DFT results

## Y₈AsP₃Se₄ [R-3m]
DFT (r2SCAN) results
occupied P 3p band center relative to the Fermi level: -3.43 eV
number of 4p electrons per selenium atom in filled states: 4.7
occupied Se 4p band center relative to the Fermi level: -4.72 eV

## Mn₁₂Yb₂P₇ [P-6]
DFT (r2SCAN) results
occupied P 3p band center relative to the Fermi level: -4.70 eV

## AmMnSe₃ [Cmcm]
DFT (r2SCAN) results
occupied Se 4p band center relative to the Fermi level: -2.82 eV

## Ni₂Ge₃S₃ [R-3]
DFT (r2SCAN) results
occupied S 3p band center relative to the Fermi level: -4.83 eV

## UNiCsTe₃ [Cmcm]
r2SCAN+rVV10 results
occupied U 5f band center relative to the Fermi level: -0.61 eV
number of 5s electrons per tellurium atom in filled states: 1.7
occupied Te 5s band center relative to the Fermi level: -10.99 eV
number of 5p electrons per tellurium atom in filled states: 4.5
occupied Te 5p band center relative to the Fermi level: -2.59 eV

## SrSb₃Te₆ [P2₁/m]
r2SCAN+rVV10 results
occupied Te 5p band center relative to the Fermi level: -2.18 eV

## Y₈GeP₃Se₄ [R-3m]
DFT (r2SCAN) results
occupied P 3p band center relative to the Fermi level: -3.34 eV
number of 4p electrons per selenium atom in filled states: 4.7
occupied Se 4p band center relative to the Fermi level: -4.68 eV

## Ce₄CS₃ [P2/c]
DFT (r2SCAN) results
occupied S 3p band center relative to the Fermi level: -4.45 eV